Computed values

Q: What does r2SCAN+rVV10 give for orthorhombic InSn$_{3}$Sb (Imm2)?
A: The modulus of rigidity (G) is 24 GPa and the Young's modulus of elasticity is 61 GPa.